{"formula": "orthorhombic La₂IrPtIn₄", "sg": "Amm2, No. 38", "xc": "r2SCAN", "field gradient Vzz (Ir) [×10²¹ V/m²]": 20.8, "field gradient's asymmetry (Ir)": 0.64, "quadrupole coupling size (Ir) [MHz]": 410, "highest NQR line (Ir) [MHz]": 219, "field gradient Vzz (Pt) [×10²¹ V/m²]": 11.3, "field gradient's asymmetry (Pt)": 0.98}
{"formula": "tetragonal Mg₂Ir₂Si", "sg": "P4/mbm, No. 127", "xc": "r2SCAN", "field gradient Vzz (Ir) [×10²¹ V/m²]": -10.7, "field gradient's asymmetry (Ir)": 0.11}
{"formula": "tetragonal VPd₅Au₂", "sg": "I4/mmm, No. 139", "xc": "r2SCAN", "field gradient Vzz (Au) [×10²¹ V/m²]": 2.48, "field gradient's asymmetry (Au)": 0.01}
{"formula": "cubic SrAu₄Bi", "sg": "F4̄3m, No. 216", "xc": "r2SCAN", "field gradient Vzz (Au) [×10²¹ V/m²]": -23.1, "field gradient's asymmetry (Au)": 0.00, "quadrupole coupling size (Au) [MHz]": 306, "highest NQR line (Au) [MHz]": 153}